DFT results

## CH3CH2I* dissociation to CH3CHI* + H* on F/Ru(0001) with 11.8 F atoms/nm², slab cell with a surface area of 1.02 nm²
r²SCAN+rVV10//rev-vdW-DF2 results
remark: the same calculation in rev-vdW-DF2 missed its lab check on clean surfaces' barriers; the barrier may be far too high, as the path may not begin at the reactant's lowest pose; the clean surface's value is doubtful
ΔΔE_TS (covered − clean, each vs. gas phase): 1.73 eV